Task: estimate the crystal optics for second-harmonic generation (r2SCAN's bands, shifted to HSE06's gap) result for KSi2BS6 in No. 1 (wavelength: 1550).
Answer: walk-off of the best phase-matched direction at 1550 nm 1.0 degrees, birefringence at 1550 nm 0.053 and shortest phase-matched harmonic 578 nm

Task: estimate the DFT-r2SCAN result for BaCa2F6 in I4/mmm.
Answer: magnetic moment 0.00 μB/atom